Simulation summary

HSE gives the point defect Au_Hf in HfZrO4 in Cmmm a photoluminescence linewidth at room temperature for recombination of a valence-band hole with the defect in charge state -2 of 0.76 eV.
PBEsol + spin-orbit coupling + Landauer transport predicts that S at the Σ3 (112)[1-10] symmetric tilt grain boundary in fcc Ir (substituting for Ir, 5.52 solute atoms per nm²) (remark: the same calculation in r2SCAN missed its lab check on pure metals' clean boundaries; may not be converged) has an additional specific resistance due to the solute of 0.241 fΩ m², an areal resistance of 0.842 fΩ m², a ⟨R⟩, average electron reflection probability of 61.6 % and an area-normalized Landauer conductance of 0.7309 ×10¹⁵ S/m².
LAK on r2SCAN geometries predicts that an H atom (neighbours Ga at 1.58 Å (which has 3 O); nearest O at 2.75 and 2.78 Å) at an O vacancy holding one H (charge +1; as H on metal; the missing O was bonded to 1 In and 3 Ga; nearest metals Ga at 2.0 Å, Ga at 2.3 Å, Ga at 2.4 Å, In at 2.5 Å and Ga at 3.7 Å) in InGaZnO4 (amorphous) (remark: such values missed their lab check, which had only other elements; a learned potential made the glass) has a quadrupolar coupling C_Q(²H) of 0.080 MHz and an electric-field-gradient (EFG) asymmetry η of 0.07.
r2SCAN+rVV10//rev-vdW-DF2 predicts that the AlH(CH3)2F + TiF3 → Ti(CH3)F3 + AlH(CH3)F reaction with all species adsorbed on Al-terminated Al3Ti(110) (remark: the same calculation in rev-vdW-DF2 missed its lab check; may include the slab's own magnetism) has a ΔE‡ from the separately adsorbed reactants of 0.32 eV.
GGA-PBEsol predicts that the Σ5 (210)[001] symmetric tilt grain boundary in diamond-cubic Ge (remark: not checked against measurements) has a work of separation into two free surfaces of 1.88 J/m².
PBEsol on r2SCAN+rVV10 geometries gives a vacuum-separated ZrO2 (111) slab containing 5 cation planes and constructed from the non-centrosymmetric orthorhombic structure (space group Pca2_1) (bulk P along [001], H2O surface density of 4 per 46 Å² on each of the two faces) (remark: not checked against measurements; some molecules are loosely bound and turn easily; sensitive to the arrangement of H) a vacuum level (VL) offset of the +P face with respect to the −P face of -2.89 eV.
transition-state theory with Eckart tunneling on PBE0-D3(BJ)//ωB97X-D3(BJ) predicts that the metathesis reaction Si(OCH3)4 + AlH3 → SiH(OCH3)3 + AlH2(CH3O) in the gas phase (remark: not checked against measurements; overstated, as the saddle lies below the reactants) has a log10 of the high-pressure-limit rate constant (cm³ molecule⁻¹ s⁻¹) at 100 °C of -10.1, a log10 of the high-pressure-limit rate constant (cm³ molecule⁻¹ s⁻¹) at 200 °C of -10.7, a log10 of the high-pressure-limit rate constant (cm³ molecule⁻¹ s⁻¹) at 300 °C of -11.2 and a log10 of the high-pressure-limit rate constant (cm³ molecule⁻¹ s⁻¹) at 400 °C of -11.4.
r2SCAN ΔSCF on r2SCAN+rVV10 geometries gives a surface O atom (bonded to 2 Si, and to Al of the adsorbate; 1.5 Å below the adsorbate-free surface's top heavy atom) beside intact adsorbed AlMe2Cl on CH3-functionalized a-SiO2 with 4.1 Si-CH3 sites per nm² (coverage 0.69 × 10¹⁴ cm⁻²) (remark: its lab check passed, but had no case like this; one small patch, and a learned potential made the glass) an E_B(O 1s) (adsorbate-free surface E_vac = 0, calibrated to one experimental line) of 538.03 eV, an O 1s binding energy shift relative to the substrate peak of 0.69 eV, an initial-state contribution to the O 1s core-level shift relative to the substrate peak of 0.76 eV and a screening component of the substrate-referenced oxygen 1s binding-energy shift of -0.07 eV.
B2GP-PLYP-D3(BJ)//ωB97X-D3(BJ) predicts that gaseous MoO(OH)⁻ (triplet, anion of: hydroxooxomolybdenum) (remark: the singlet is spin-contaminated, so the true gap is probably about twice this) has a S–T gap E_singlet − E_triplet (without ZPVE) of 0.28 eV.
rev-vdW-DF2 predicts that the reaction SiBrN(CH3)2* → SiN(CH3)2* + Br* on Si-terminated NbSi2(10-12) has a transition-state Si–Br bond length for the bond being broken of 2.75 Å, an imaginary frequency of the transition state (magnitude, rigid slab) of 58 cm⁻¹, a net atomic Bader charges summed over the adsorbate in the transition state of -0.50 e and a ZPE correction to the forward barrier of -0.04 eV.
HSE06 (relaxed in HSE06) predicts that amorphous indium gallium zinc oxide (In:Ga:Zn = 2:2:1 in atomic ratio) with interstitial hydrogen (remark: a learned potential made the glass; not checked against measurements; the RPA puts such levels lower in energy) has a standard deviation σ of the site-resolved (+1/-1) charge-state transition levels (hydride centers only at charge -1) of 0.24 eV.
binary-encounter-Bethe (BEB) theory on Hartree-Fock orbitals with an ωB97M-V threshold predicts that gaseous OSiMe3 (name: trimethylsiloxyl radical) (remark: not checked against measurements) has a σ_ion (total, electron impact, 100 eV) of 12.3 Å², a σ_ion (total, electron impact, 200 eV) of 9.80 Å², a σ_ion (total, electron impact, 500 eV) of 5.77 Å² and a σ_ion (total, electron impact, 1000 eV) of 3.50 Å².